Calculated properties

[r2SCAN+rVV10] Cu2AlBS4 (I-4): magnetization M = 0.00 μB per atom
[HSEsol] tetragonal Hg₃BeSe₄ (I4̄2m, #121): magnetization M = 0.00 μB per atom
[r²SCAN] monoclinic Sc₂TcGe₂ (C2/m, #12): magnetization M = 0.00 μB per atom
[vdW-DF3-opt2] CdI2-type TiTe₂: magnetization M = 0.00 μB per atom
[r²SCAN] MgRh2S4 (Fd-3m): magnetization M = 0.00 μB per atom
[r²SCAN] orthorhombic ThRe₂Al₁₀ (Cmcm, #63): magnetization M = 0.00 μB per atom
[r2SCAN+U] monoclinic Na₄Ni(PO₄)₂ (P2₁/c, #14) (remark: the magnetic order is undecided): magnetization M = 0.00 μB per atom
[HSE06+D3] CsPbBr3 (Pnma): magnetization M = 0.00 μB per atom
[r2SCAN+rVV10] cubic CdZn₃O₄ (P4̄3m, #215): magnetization M = 0.00 μB per atom
[r²SCAN] tetragonal Ba₂Nb₅O₉ (P4/mmm, #123): magnetization M = 0.00 μB per atom
[r²SCAN] monoclinic V₃CrC (C2/m, #12): magnetization M = 0.00 μB per atom
[r²SCAN] tetragonal TmCr₄Al₈ (I4/mmm, #139) (remark: 4f moments left out): magnetization M = 0.00 μB per atom